Computed values

We ran r²SCAN on HfNiSb [Pnma] and found that its spin polarisation of the current, negative for the minority spin is 0.0 %, its lowest plasma frequency of any direction is 2.49 eV, its highest plasma frequency of any direction is 3.55 eV, its resistivity times mean free path is 20.4 10⁻¹⁶ Ω m², its resistivity times mean free path, along the best axis is 15.0 10⁻¹⁶ Ω m² and its resistivity times mean free path, along the worst axis is 28.0 10⁻¹⁶ Ω m².
We ran r2SCAN+rVV10 on CaC2-type LuC₂ and found that its spin polarisation of the current, negative for the minority spin is 0.0 %, its root-mean-square Fermi velocity is 10.97 10⁵ m/s, its lowest plasma frequency of any direction is 6.96 eV, its resistivity times mean free path is 10.1 10⁻¹⁶ Ω m², its resistivity times mean free path, along the best axis is 8.2 10⁻¹⁶ Ω m² and its resistivity times mean free path, along the worst axis is 11.5 10⁻¹⁶ Ω m².
When ZrRhPb [P-62m] is calculated with r2SCAN+rVV10, the spin polarisation of the current, negative for the minority spin is 0.0 %, the root-mean-square Fermi velocity is 4.25 10⁵ m/s, the lowest plasma frequency of any direction is 0.96 eV, the resistivity times mean free path is 30.4 10⁻¹⁶ Ω m², the resistivity times mean free path, along the best axis is 11.3 10⁻¹⁶ Ω m² and the resistivity times mean free path, along the worst axis is 193.7 10⁻¹⁶ Ω m².
We ran r²SCAN on Mo₆AgS₈ Chevrel phase and found that its spin polarisation of the current, negative for the minority spin is 0.0 %, its lowest plasma frequency of any direction is 1.60 eV, its highest plasma frequency of any direction is 1.94 eV, its resistivity times mean free path is 35.9 10⁻¹⁶ Ω m², its resistivity times mean free path, along the best axis is 29.7 10⁻¹⁶ Ω m² and its resistivity times mean free path, along the worst axis is 40.1 10⁻¹⁶ Ω m².
When Al₅Ni₂Sc [I4/mmm] is calculated with r²SCAN, the spin polarisation of the current, negative for the minority spin is 0.0 %.
We ran r²SCAN on RuTc₄B₂ [C2/c] and found that its spin polarisation of the current, negative for the minority spin is 0.0 %, its lowest plasma frequency of any direction is 2.58 eV, its highest plasma frequency of any direction is 3.50 eV, its resistivity times mean free path is 13.4 10⁻¹⁶ Ω m², its resistivity times mean free path, along the best axis is 10.4 10⁻¹⁶ Ω m² and its resistivity times mean free path, along the worst axis is 18.5 10⁻¹⁶ Ω m².
We ran r2SCAN+rVV10 on HfRbSe₂ [R-3m] and found that its spin polarisation of the current, negative for the minority spin is 0.0 %.
When Ga₂MgSc₂ [P4/mbm] is calculated with r²SCAN, the spin polarisation of the current, negative for the minority spin is 0.0 %, the lowest plasma frequency of any direction is 2.95 eV, the highest plasma frequency of any direction is 4.22 eV, the resistivity times mean free path is 16.4 10⁻¹⁶ Ω m², the resistivity times mean free path, along the best axis is 10.5 10⁻¹⁶ Ω m² and the resistivity times mean free path, along the worst axis is 22.8 10⁻¹⁶ Ω m².